{"formula": "Y6Sn2BiSe3", "sg": "C2/m", "xc": "r²SCAN+rVV10", "reflectance at 450 nm [%]": 38, "reflectance at 550 nm [%]": 38, "reflectance at 633 nm [%]": 37, "reflectance at 650 nm [%]": 37}